Simulation summary

We ran r²SCAN on Tl2HfTe3 (P21/m) and found that its lattice thermal conductivity in its best direction at 300 K by the Boltzmann equation in r2SCAN is 0.73 W/(m K).
We ran r2SCAN+rVV10 on HgTe4Zn3 (I-42m, no. 121) and found that its hydrostatic piezoelectric coefficient is 0.0 pC/N, its largest piezoelectric shear coefficient is 1.0 pC/N and its largest coupling of a shear thickness vibration is 0.0 %.